First-principles data

## gas-phase dissociation SbMe → Sb + CH3
PBE0-D3(BJ)//ωB97X-D3(BJ) results
remark: not checked against measurements
bond cleavage energy at 0 K: 2.11 eV

## the gas-phase dissociation InCpMe2 → InMe2 + Cp
B2GP-PLYP-D3(BJ)//ωB97X-D3(BJ) results
remark: not checked against measurements
bond cleavage energy at 0 K: 2.70 eV

## the gas-phase dissociation Mo(C2H4)(CO)2 → Mo(CO)2 + C2H4
ωB97M-V//ωB97X-D3(BJ) results
remark: not checked against measurements; a ground state's spin is unsure
bond cleavage energy at 0 K: 1.86 eV

## the gas-phase dissociation SiClI → SiCl + I
ωB97M-V//ωB97X-D3(BJ) results
remark: not checked against measurements
bond cleavage energy at 0 K: 2.92 eV

## the gas-phase dissociation Ni(CO)(PF3) → Ni(PF3) + CO
r²SCAN-D4//ωB97X-D3(BJ) results
remark: not checked against measurements
bond cleavage energy at 0 K: 2.30 eV

## gas-phase dissociation In(allyl)Me → In(allyl) + CH3
r²SCAN-D4//ωB97X-D3(BJ) results
remark: not checked against measurements; a structure keeps a stray imaginary mode
bond cleavage energy at 0 K: 0.72 eV

## gas-phase dissociation Si(OtBu)2 → Si(OtBu) + OtBu
r²SCAN-D4//ωB97X-D3(BJ) results
remark: not checked against measurements
bond cleavage energy at 0 K: 4.55 eV

## dissociation of gaseous Mg(OAc) into Mg and OAc
CCSD(T)//ωB97X-D3(BJ) results
remark: not checked against measurements
bond cleavage energy at 0 K: 3.71 eV

## gas-phase dissociation BCpCl2 → BCl2 + Cp
ωB97M-V//ωB97X-D3(BJ) results
remark: not checked against measurements
bond cleavage energy at 0 K: 3.69 eV

## gas-phase dissociation GeMeBr → GeBr + CH3
ωB97M-V//ωB97X-D3(BJ) results
remark: not checked against measurements
bond cleavage energy at 0 K: 2.68 eV

## gas-phase dissociation MgCp(SMe) → Mg(SMe) + Cp
PBE0-D3(BJ)//ωB97X-D3(BJ) results
remark: not checked against measurements
bond cleavage energy at 0 K: 3.43 eV

## vapor-phase elimination of atomic I from VI3 to give VI2
ωB97M-V//ωB97X-D3(BJ) results
remark: not checked against measurements
bond cleavage energy at 0 K: 1.81 eV

## vapor-phase elimination of atomic O from GeOBr to give GeBr
r²SCAN-D4//ωB97X-D3(BJ) results
remark: not checked against measurements
bond cleavage energy at 0 K: 4.32 eV

## vapor-phase elimination of atomic O from GaOF to give GaF
r²SCAN-D4//ωB97X-D3(BJ) results
remark: not checked against measurements
bond cleavage energy at 0 K: 3.00 eV

## vapor-phase elimination of atomic F from GeF(NH2)3 to give Ge(NH2)3
PBE0-D3(BJ)//ωB97X-D3(BJ) results
remark: not checked against measurements
bond cleavage energy at 0 K: 5.43 eV

## dissociation of gaseous Sn(SH) into Sn and SH
ωB97M-V//ωB97X-D3(BJ) results
remark: not checked against measurements; an atom's spin-orbit lowering may be too small
bond cleavage energy at 0 K: 2.97 eV

## gas-phase dissociation SiCl2(OMe2) → SiCl2 + Me2O
r²SCAN-D4//ωB97X-D3(BJ) results
remark: not checked against measurements
bond cleavage energy at 0 K: 0.67 eV

## gas-phase dissociation In(MeCp)Me → In(MeCp) + CH3
ωB97M-V//ωB97X-D3(BJ) results
remark: not checked against measurements
bond cleavage energy at 0 K: 0.26 eV

## the gas-phase dissociation MoCl(CO) → MoCl + CO
PBE0-D3(BJ)//ωB97X-D3(BJ) results
remark: not checked against measurements
bond cleavage energy at 0 K: 1.57 eV

## the gas-phase dissociation CHBrI → CHI + Br
PBE0-D3(BJ)//ωB97X-D3(BJ) results
remark: not checked against measurements; a ground state's spin is unsure
bond cleavage energy at 0 K: 3.33 eV

## gas-phase dissociation Si(NMe2)2(OEt) → Si(NMe2)2 + OEt
r²SCAN-D4//ωB97X-D3(BJ) results
remark: not checked against measurements; a structure keeps a stray imaginary mode
bond cleavage energy at 0 K: 2.92 eV

## vapor-phase elimination of atomic H from BiH3 to give BiH2
B2GP-PLYP-D3(BJ)//ωB97X-D3(BJ) results
remark: not checked against measurements
bond cleavage energy at 0 K: 2.38 eV

## the gas-phase dissociation InMe2(iPr) → InMe(iPr) + CH3
r²SCAN-D4//ωB97X-D3(BJ) results
remark: not checked against measurements
bond cleavage energy at 0 K: 2.35 eV

## gas-phase dissociation In(OMe)2 → In(OMe) + OCH3
ωB97M-V//ωB97X-D3(BJ) results
remark: not checked against measurements
bond cleavage energy at 0 K: 1.06 eV

## gas-phase atomization of CoI to Co + I
B2GP-PLYP-D3(BJ)//ωB97X-D3(BJ) results
remark: not checked against measurements; includes a large, rough spin-orbit shift
bond cleavage energy at 0 K: 2.84 eV

## the gas-phase dissociation Mo(iPrCp) → Mo + iPrCp
r²SCAN-D4//ωB97X-D3(BJ) results
remark: not checked against measurements
bond cleavage energy at 0 K: 2.02 eV

## the gas-phase dissociation HfCpH → HfCp + H
B2GP-PLYP-D3(BJ)//ωB97X-D3(BJ) results
remark: not checked against measurements; a ground state's spin is unsure; a structure keeps a stray imaginary mode; spin-contaminated
bond cleavage energy at 0 K: 3.03 eV

## vapor-phase elimination of atomic Br from SnF3Br to give SnF3
r²SCAN-D4//ωB97X-D3(BJ) results
remark: not checked against measurements
bond cleavage energy at 0 K: 3.01 eV

## gas-phase dissociation HfCp2(NH2) → HfCp(NH2) + Cp
B2GP-PLYP-D3(BJ)//ωB97X-D3(BJ) results
remark: not checked against measurements
bond cleavage energy at 0 K: 4.86 eV

## the gas-phase dissociation WCl4(NH2) → WCl4 + NH2
ωB97M-V//ωB97X-D3(BJ) results
remark: not checked against measurements
bond cleavage energy at 0 K: 3.04 eV

## vapor-phase elimination of atomic I from GeClI2 to give GeClI
r²SCAN-D4//ωB97X-D3(BJ) results
remark: not checked against measurements
bond cleavage energy at 0 K: 1.13 eV

## the gas-phase dissociation MoCp(CO) → Mo(CO) + Cp
B2GP-PLYP-D3(BJ)//ωB97X-D3(BJ) results
remark: not checked against measurements; a ground state's spin is unsure; spin-contaminated
bond cleavage energy at 0 K: 4.57 eV